Calculated properties

With r²SCAN, we obtain for Ca2RhIr3P4 (#115) a N_3d(EF) of Ca in states/(eV·Ca atom) of 0.22, a N_4d(EF) of Rh in states/(eV·Rh atom) of 0.52, a N_5d(EF) of Ir in states/(eV·Ir atom) of 0.33 and a N_3p(EF) of P in states/(eV·P atom) of 0.25. With r²SCAN, we obtain for Mg5CrRh6 (Immm) a N_3d(EF) of Cr in states/(eV·Cr atom) of 0.86 and a N_4d(EF) of Rh in states/(eV·Rh atom) of 0.52.